DFT results

hydroxylated monoclinic HfO2(-111), with 2.3 terminal OH and 2.3 bridging OH per nm², reaction [C6H6N]* + HfCl4 → Cl* + [C6H6N]HfCl3 at a full inhibitor layer of aniline (bound by aniline + OH* → C6H6N* + H2O; 4.6 per nm²), less one molecule per cell,, 1.31 nm² cell, gas at 10 Pa | transition-state theory on ωB97M-V//r2SCAN+rVV10 (remark: not checked against measurements; from a constrained structure, not a true saddle; the top may be a constrained point on the way into the layer; with estimated vibrations) | Arrhenius activation energy of the reaction from the adsorbed state at 250 °C: 0.35 eV | log10 of the first-order rate constant for reaction of the adsorbed species, in s⁻¹, at 250 °C: 9.7 | log10 of the rate constant of the reverse reaction in s⁻¹ at 250 °C: 7.4 | log10 of the reactive sticking coefficient at 250 °C: -3.9
clean TiN (100) facet, reaction [C6H6N]* + GaMe3 → Me* + [C6H6N]GaMe2 (GaMe3 = trimethylgallium) at a full inhibitor layer of aniline (bound by aniline → C6H6N* + ½ H2; 4.5 per nm²), less one molecule per cell,, in-plane cell area 1.78 nm² | r2SCAN+rVV10 | interatomic distance between the reacting gallium and nitrogen atoms at the transition state: 2.01 angstrom | interatomic distance between the reacting carbon and titanium atoms at the transition state: 2.20 angstrom | interatomic distance between the reacting gallium and carbon atoms at the transition state: 2.41 angstrom
bare Ru(10-10) slab, RuO4 adsorbed, cell footprint 0.92 nm², gas pressure set to 10 Pa | transition-state theory on r2SCAN+rVV10 (remark: a bond of the adsorbed molecule is much longer than in the gas; r2SCAN+rVV10's magnetism here may be an artefact) | log10(equilibrium coverage) of the molecularly adsorbed species at 250 °C, as a fraction of sites and with reactions neglected: 0.0
a-SiO2 slab with 4.1 surface OH per nm², reaction [C7H5O2]* + MoO2Cl2 → Cl* + [C7H5O2]MoO2Cl at a full inhibitor layer of benzoic acid (bound by PhCOOH + OH* → C7H5O2* + H2O; 3.4 per nm²), less one molecule per cell,, in-plane cell area 1.45 nm² | optB88-vdW//r2SCAN+rVV10 (remark: not checked against measurements; a higher saddle may lie on the way; from a constrained structure, not a true saddle; one patch of a glass that a learned potential made; the slab has a lower form) | E_TS − E(separated reactants): 0.32 eV | activation barrier from the adsorbed state: 1.38 eV
amorphous Al2O3 with 7.2 OH per nm² after the reaction O-H* + Ru(C6H6)(chd) → O-Ru(C6H6)(chd·H)*, reaction Ru(C6H6)(chd·H)* + H2 → RuH(C6H6)* + chd·H2, cell footprint 1.11 nm², gas pressure set to 10 Pa | transition-state theory on r2SCAN+rVV10 (remark: not checked against measurements; a higher saddle may lie on the way; a lower path may exist; one patch of a glass that a learned potential made; the slab has a lower form) | base-10 logarithm of the per-site net rate in s⁻¹ at 150 °C, assuming no competing reactions: -9.8 | base-10 logarithm of the per-site net rate in s⁻¹ at 250 °C, assuming no competing reactions: -6.4 | base-10 logarithm of the per-site net rate in s⁻¹ at 350 °C, assuming no competing reactions: -4.2 | base-10 logarithm of the per-site net rate in s⁻¹ at 450 °C, assuming no competing reactions: -2.6
bare W(110) slab, reaction [C2H3O2]* + MoO2(acac)2 → acac* + [C2H3O2]MoO2(acac)* (MoO2(acac)2 = bis(acetylacetonato)dioxomolybdenum) at a full inhibitor layer of acetic acid (bound by AcOH → C2H3O2* + ½ H2; 7.4 per nm²), less one molecule per cell,, cell footprint 1.48 nm², gas pressure set to 10 Pa | transition-state theory on r2SCAN+rVV10 (remark: not checked against measurements; from a constrained structure, not a true saddle; its electronic state is in doubt; the final products' energy is unknown; with estimated vibrations) | base-10 logarithm of the per-site net rate in s⁻¹ at 150 °C, assuming no competing reactions: -74.1 | base-10 logarithm of the per-site net rate in s⁻¹ at 250 °C, assuming no competing reactions: -61.1 | base-10 logarithm of the per-site net rate in s⁻¹ at 350 °C, assuming no competing reactions: -52.3
bare Cu(100) slab, reaction Ru(tmm)(CO)3 → C7H5O3Ru* + H* (by C-H scission; Ru(tmm)(CO)3 = tricarbonyl(trimethylenemethane)ruthenium), in-plane cell area 1.01 nm² | optB88-vdW//r2SCAN+rVV10 (remark: r2SCAN+rVV10 missed its lab check on barriers) | E_TS − E(separated reactants): 0.43 eV
a-Si3N4 with an areal density of 4.3 per nm² for NH2 and 4.3 per nm² for NH, reaction [C9H21NO3Si]H* + Ru(EtCp)2 → [C9H21NO3Si]Ru(EtCp)* + EtCpH (Ru(EtCp)2 = bis(ethylcyclopentadienyl)ruthenium) at a full inhibitor layer of (3-aminopropyl)triethoxysilane (bound by APTES → SiC9H22NO3* + H*; 1.7 per nm²), in-plane cell area 1.16 nm² | rev-vdW-DF2//r2SCAN+rVV10 (remark: not checked against measurements; a spectator ligand has slipped on or left its metal; an unconfirmed saddle; its edge-sharing tetrahedra may be unusually reactive; one patch of a glass that a learned potential made; the reference layer relaxed to a lower form; the slab has a lower form) | E_TS − E(separated reactants): 2.78 eV | activation barrier from the adsorbed state: 3.56 eV